Computed values

Q: What does r2SCAN+rVV10 shifted to the HSE06 gap give for Na2InAlS4 (I-4)?
A: The index of refraction at 589 nm for light polarized perpendicular to the c-axis is 2.15 and the refractive index along the c axis at 589 nm is 2.10.

Q: What does r2SCAN give for WMo2Cr (P4mm)?
A: The average Bader charge of W is -0.19 e, the average Bader charge of Mo is -0.02 e and the average Bader charge of Cr is 0.24 e.

Q: What does r2SCAN give for Fr₂NaCuF₆ (No. 225)?
A: The shortest Cu–F distance is 1.92 Å, the shortest Na–F distance is 2.48 Å and the shortest Fr–F distance is 3.13 Å.

Task: estimate the r2SCAN+U result for FeSnWO₆ (No. 15).
Answer: stiffness coefficient c46 -1.3 GPa

Task: estimate the r2SCAN+rVV10 shifted to the HSE06 gap result for TlCeP2S7 (P21/c).
Answer: refractive index nearly perpendicular to (100) at a wavelength of 589 nm 2.23, index of refraction for b-polarized light (589 nm) 2.25 and principal refractive index at 589 nm (axis inclined 3° to c) 2.28

Q: What does r2SCAN give for Pu(HF2)F2 (Cmcm)?
A: The cell volume per atom is 13.9 Å³/atom.

Task: estimate the r2SCAN result for LaIrAuAl₅ (No. 44).
Answer: average Bader charge of La 1.55 e, average Bader charge of Ir -4.70 e, average Bader charge of Au -3.55 e and average Bader charge of Al 1.34 e

Q: What does r2SCAN give for BaIn2Sn8 (C2/m)?
A: The ε1 at 633 nm is -17 and the imaginary relative permittivity (2nk) at 633 nm is 29.

Q: What does r2SCAN+rVV10 give for CsSbH₂Cl₈ (No. 2)?
A: The stiffness coefficient c11 is 21.1 GPa, the stiffness coefficient c12 is 5.0 GPa, the stiffness coefficient c13 is 4.8 GPa, the stiffness coefficient c22 is 19.0 GPa, the stiffness coefficient c23 is 9.5 GPa and the stiffness coefficient c33 is 25.3 GPa.

Task: estimate the HSE06 result for AgFe3(SO4)2(OH)6 (R-3m).
Answer: calculated energy band gap 3.51 eV

Q: What does r2SCAN give for SrMnSbF (No. 129)?
A: The me* is 2.20 mₑ.

Task: estimate the HSE06 result for Rb2NaYBr6 (P21/c).
Answer: calculated energy band gap 5.74 eV

Task: estimate the r2SCAN+rVV10 result for CsNiPaS₃ (No. 11).
Answer: shortest Ni–S distance 2.26 Å, shortest Pa–S distance 2.55 Å and shortest Cs–S distance 3.41 Å

Q: What does r2SCAN give for L12 TaIr₃?
A: The interband imaginary permittivity ε″ at 0.5 eV is 4.0, the interband imaginary permittivity ε″ at 0.75 eV is 17, the interband imaginary permittivity ε″ at 1 eV is 25, the interband imaginary permittivity ε″ at 1.25 eV is 34, the interband imaginary permittivity ε″ at 1.5 eV is 24 and the interband imaginary permittivity ε″ at 2 eV is 26.

Task: estimate the r2SCAN+U result for Y₃MnO₆ (No. 36).
Answer: magnetization M 0.00 μB/atom

Q: What does r2SCAN give for Hf4Co3Ru (I4/mmm)?
A: The d ln μ/d ln V of the magnetic moment μ is 1.63 and the inverse volume compressibility is 164 GPa.

Task: estimate the HSE06 result for double perovskite Cs₂KInF₆.
Answer: calculated energy band gap 7.82 eV

Task: estimate the r2SCAN result for AuSnAs2 (C2/m).
Answer: nearest-neighbour spacing d(As–As) 2.47 Å, shortest Au–As distance 2.55 Å and shortest Au–Sn distance 2.91 Å

Task: estimate the r2SCAN result for Rb₂CdPuO₆ (No. 225).
Answer: electronic density of states at the Fermi level N(EF) 0.35 per eV per atom

Q: What does r2SCAN give for V₃W₆Mo (No. 2)?
A: The formation energy from the elements is -0.08 eV atom⁻¹.

Task: estimate the r2SCAN result for Zr₃Bi₂Te (No. 63).
Answer: density of states at the Fermi energy including spin-orbit interaction 0.17 per eV per atom

Task: estimate the r2SCAN result for MgNi₁₄Cu (No. 38).
Answer: magnetization M 0.56 μB/atom

Q: What does r2SCAN give for YTiAs (No. 139)?
A: The main component Vzz of the EFG tensor at As is 2.43 ×10²¹ V/m², the asymmetry parameter η of the As EFG tensor is 0.34, the magnitude of the As quadrupole coupling constant is 18.3 MHz and the As NQR frequency ν_NQR (highest line) is 9.33 MHz.

Q: What does r2SCAN give for CrCo2Zn2 (I4/mmm)?
A: The unscreened Drude plasma energy is 3.67 eV, the lowest principal unscreened plasma frequency is 1.51 eV, the ħω of the lowest plasmon is 14.54 eV, the αs (opaque sample) is 43 %, the visible transmittance T_vis at a film thickness of 10 nm is 13 % and the hyperbolic bandwidth is 0.07 eV.

Q: What does r2SCAN+rVV10 give for Ba₃As₂S₈ (No. 164)?
A: The in-plane (ab) hole effective mass is 0.53 mₑ.

Task: estimate the r2SCAN+rVV10 result for Tl₃CePm₂S₆ (No. 12).
Answer: spacing between the uppermost valence band and the next one of like spin 0.95 eV and energy offset to the valence-band maximum of the other spin channel 0.91 eV

Q: What does r2SCAN give for ThNi₂ (No. 191)?
A: The partial DOS of Th 6d states at EF per eV and Th atom is 0.96, the partial DOS of Th 5f states at EF per eV and Th atom is 0.24 and the partial DOS of Ni 3d states at EF per eV and Ni atom is 0.77.

Task: estimate the HSE06 result for Sr₂CaAlO₄F (No. 69).
Answer: calculated energy band gap 6.10 eV

Task: estimate the r2SCAN shifted to the HSE06 gap result for Ag₂CrTi₂S₆ (No. 12).
Answer: calculated excess of the optical onset over the energy gap 0.52 eV, direct absorption edge (α = 10 μm⁻¹) 1.84 eV, direct contribution to the absorption coefficient at 589 nm 17 per μm and photovoltaic efficiency limit of a 0.5 μm film from direct optical transitions 22.3 %

Q: What does HSE06 give for Rb2Zn3Se4 (Ibam)?
A: The calculated direct band gap is 3.20 eV, the calculated fundamental gap including spin–orbit effects is 3.06 eV and the calculated Eg^dir (with SOC) is 3.06 eV.

Task: estimate the r2SCAN result for Lu(TeO3)F (P21/m).
Answer: 5p orbital population per Te atom (occupied states) 1.9, normalized first moment of the occupied Te 5p projected density of states about the VBM -3.94 eV, 2p orbital population per O atom (occupied states) 5.0, normalized first moment of the occupied O 2p projected density of states about the VBM -2.37 eV, 2p orbital population per F atom (occupied states) 5.6 and normalized first moment of the occupied F 2p projected density of states about the VBM -3.77 eV

Task: estimate the r2SCAN result for FeIr₂Pd (No. 160).
Answer: cell volume per atom 13.9 Å³/atom